PBE0-D3(BJ) predicts that gaseous Zr(OH)3 has a Zr-O distance (centre to ligand) of 1.923 Å, an intrinsic atomic orbital charge on the central Zr of 1.25 e and a Bader charge on the central Zr of 2.10 e.
r2SCAN ΔSCF on r2SCAN+rVV10 geometries gives a surface O atom (bonded to H and Si, and to Hf of the adsorbate; level with the adsorbate-free surface's top heavy atom) beside the adsorbed product of the step O-Hf(NEtMe)3* + NH3 → O-Hf(NH2)(NEtMe)2* + HNEtMe (earlier: Hf(NEtMe)4 binds at O-H and loses NEtMe as HNEtMe) on (101) surface of α-cristobalite SiO2 with a single-silanol density of 4.9 nm⁻² (coverage = 0.61/nm2) (remark: its lab check passed, but had no case like this; the product may have lower forms) a core-level O 1s binding energy (from the vacuum level of the adsorbate-free surface, calibrated to one measured line) of 538.97 eV, a core-level O 1s binding-energy shift (relative to the substrate's own line) of 0.99 eV, an initial-state part of the O 1s shift (relative to the substrate's own line) of 0.84 eV and a final-state (screening) part of the O 1s shift (relative to the substrate's own line) of 0.15 eV.